| formula | symmetry | case | theory | grain-interior phonon thermal conductivity parallel to a at 100 nm grain size [W/m·K] | lattice thermal conductivity along the b axis within a single 100 nm grain [W/m·K] | lattice thermal conductivity along the c axis within a single 100 nm grain [W/m·K] |
|---|---|---|---|---|---|---|
| BaY2Se4 (barium yttrium selenide) | Pnma | at 600 K | r2SCAN+rVV10 | 0.87 | 1.8 | 0.92 |
| 3R-ZrCl2 | R3m | at 300 K | r2SCAN+rVV10 | 20 | 20 | 0.88 |